Crystal  Space group  Case  Functional  Remark  Result
tetragonal YSi3  #139  H(i)  r²SCAN  -  binding energy for single-H insertion -0.52 eV; relaxation volume of one H interstitial 5.9 Å3; change in total cell magnetisation on addition of one hydrogen atom 0.00 Bohr magnetons
rhombohedral Ni3Si4  #166  H(i)  r²SCAN  -  binding energy for single-H insertion -0.66 eV; relaxation volume of one H interstitial 2.2 Å3; change in total cell magnetisation on addition of one hydrogen atom 0.00 Bohr magnetons
Ni2GaGe3  R3m  interstitial H  r²SCAN  -  binding energy for single-H insertion -1.00 eV; relaxation volume of one H interstitial 6.5 Å3; change in total cell magnetisation on addition of one hydrogen atom 0.00 Bohr magnetons
Nb3C  Pmmn  interstitial H  r²SCAN  -  binding energy for single-H insertion 0.43 eV; relaxation volume of one H interstitial 1.9 Å3; change in total cell magnetisation on addition of one hydrogen atom 0.00 Bohr magnetons
hexagonal GaTi4N3  #194  H(i)  r²SCAN  -  binding energy for single-H insertion -0.46 eV; relaxation volume of one H interstitial 2.9 Å3; change in total cell magnetisation on addition of one hydrogen atom 0.00 Bohr magnetons
hexagonal ZrOsP  #189  H(i)  r²SCAN  in a cell of 18 atoms  binding energy for single-H insertion -0.22 eV; relaxation volume of one H interstitial 5.3 Å3
BaRu2Ge2  Fddd  interstitial H  r²SCAN  -  binding energy for single-H insertion -0.06 eV; relaxation volume of one H interstitial 3.2 Å3; change in total cell magnetisation on addition of one hydrogen atom 0.00 Bohr magnetons
cubic Nb3Au  #223  H(i)  r²SCAN  -  binding energy for single-H insertion 0.26 eV; relaxation volume of one H interstitial 2.7 Å3; change in total cell magnetisation on addition of one hydrogen atom -1.54 Bohr magnetons
cubic Fe2CoSn  #216  H(i)  r²SCAN  -  binding energy for single-H insertion -0.59 eV; relaxation volume of one H interstitial 4.1 Å3
monoclinic Pd2Pt8Zn  #12  H(i)  r²SCAN  -  binding energy for single-H insertion -0.25 eV; relaxation volume of one H interstitial 4.0 Å3; change in total cell magnetisation on addition of one hydrogen atom 0.00 Bohr magnetons
Pt2NiGe  Fmmm  interstitial H  r²SCAN  -  binding energy for single-H insertion -0.49 eV; relaxation volume of one H interstitial 3.1 Å3; change in total cell magnetisation on addition of one hydrogen atom 0.00 Bohr magnetons
A15 triniobium aluminide  #223  H(i)  r²SCAN  -  binding energy for single-H insertion 0.43 eV; relaxation volume of one H interstitial 3.2 Å3; change in total cell magnetisation on addition of one hydrogen atom 0.00 Bohr magnetons
orthorhombic DyMg2In3  #65  H(i)  r²SCAN  4f moments left out  binding energy for single-H insertion -0.15 eV; relaxation volume of one H interstitial 3.0 Å3; change in total cell magnetisation on addition of one hydrogen atom 0.00 Bohr magnetons
monoclinic YAl3N4  #8  H(i)  r²SCAN  -  binding energy for single-H insertion -1.20 eV; relaxation volume of one H interstitial 8.2 Å3; change in total cell magnetisation on addition of one hydrogen atom 1 Bohr magnetons
hexagonal Zr2InN  #194  H(i)  r²SCAN  -  binding energy for single-H insertion -0.08 eV; relaxation volume of one H interstitial 1.4 Å3; change in total cell magnetisation on addition of one hydrogen atom 0.00 Bohr magnetons
Sc2AsS  R-3m  interstitial H  GGA-PBEsol  -  binding energy for single-H insertion -0.72 eV; relaxation volume of one H interstitial 3.7 Å3; change in total cell magnetisation on addition of one hydrogen atom 0.00 Bohr magnetons
zeta-Fe2N-type vanadium hemicarbide  -  H(i)  r²SCAN  -  binding energy for single-H insertion 0.55 eV; relaxation volume of one H interstitial 0.6 Å3; change in total cell magnetisation on addition of one hydrogen atom 0.00 Bohr magnetons
YMgCu10  Pmmm  interstitial H  r²SCAN  -  binding energy for single-H insertion 0.01 eV; relaxation volume of one H interstitial 2.2 Å3; change in total cell magnetisation on addition of one hydrogen atom 0.00 Bohr magnetons
tetragonal Sc3Ru2Zn  #123  H(i)  r²SCAN  -  binding energy for single-H insertion 0.63 eV; relaxation volume of one H interstitial 3.5 Å3; change in total cell magnetisation on addition of one hydrogen atom 0.00 Bohr magnetons
tetragonal VRh18Zn10B8  #127  H(i)  r²SCAN  -  binding energy for single-H insertion -0.20 eV; relaxation volume of one H interstitial 4.1 Å3; change in total cell magnetisation on addition of one hydrogen atom -0.11 Bohr magnetons
hexagonal DyPdPb  #189  H(i)  r²SCAN  4f moments left out  binding energy for single-H insertion 0.57 eV; relaxation volume of one H interstitial 1.9 Å3; change in total cell magnetisation on addition of one hydrogen atom 0.00 Bohr magnetons
tetragonal Hf2Ta3Si4  #92  H(i)  r²SCAN  -  binding energy for single-H insertion -0.39 eV; relaxation volume of one H interstitial 1.3 Å3; change in total cell magnetisation on addition of one hydrogen atom 0.00 Bohr magnetons
hexagonal Mg15Al  #187  H(i)  r²SCAN  -  binding energy for single-H insertion -0.15 eV; relaxation volume of one H interstitial 3.1 Å3; change in total cell magnetisation on addition of one hydrogen atom 0.00 Bohr magnetons
rhombohedral ordered Ga0.5Al1.5O3  #148  H(i)  r²SCAN  -  binding energy for single-H insertion -3.45 eV; relaxation volume of one H interstitial 2.4 Å3; change in total cell magnetisation on addition of one hydrogen atom 1 Bohr magnetons